At the DFT (r2SCAN) level, CeTl$_{2}$Sn (P4/mmm) shows a theoretical band gap in the presence of spin-orbit coupling of 0.00 eV.

According to DFT (r2SCAN), YRhPt$_{2}$ (P4/mmm) has a theoretical band gap in the presence of spin-orbit coupling of 0.00 eV.

At the hybrid DFT (HSE06) level, CaIr$_{2}$GaAs (P4/nmm) shows a theoretical band gap in the presence of spin-orbit coupling of 0.00 eV.

At the hybrid DFT (HSE06) level, Sn6SeS5 (C2/m) shows a theoretical band gap in the presence of spin-orbit coupling of 0.16 eV.

At the DFT (r2SCAN) level, Sc2Mg2PtCuZn2 (P-4m2) shows a theoretical band gap in the presence of spin-orbit coupling of 0.00 eV.

According to DFT (r2SCAN), Hf$_{3}$GeN (Cmcm) has a theoretical band gap in the presence of spin-orbit coupling of 0.00 eV.

According to DFT (r2SCAN), CaLaIr$_{4}$Ga$_{4}$ (P4/mmm) has a theoretical band gap in the presence of spin-orbit coupling of 0.00 eV.

According to DFT (r2SCAN), Pd2PtCu (Cmcm) has a theoretical band gap in the presence of spin-orbit coupling of 0.00 eV.

At the r²SCAN+rVV10 level, Ba$_{2}$Pd$_{3}$AgSb$_{4}$ (P$\bar{4}$m2) shows a theoretical band gap in the presence of spin-orbit coupling of 0.00 eV.

According to DFT (r2SCAN), Ra$_{2}$PdO$_{4}$ (I4/mmm) has a theoretical band gap in the presence of spin-orbit coupling of 0.00 eV.

At the DFT (r2SCAN) level, Ta$_{4}$FeGe (P4/mcc) shows a theoretical band gap in the presence of spin-orbit coupling of 0.00 eV.

At the r²SCAN+rVV10 level, ThRb2CsBr8 (P2/m) shows a theoretical band gap in the presence of spin-orbit coupling of 0.00 eV.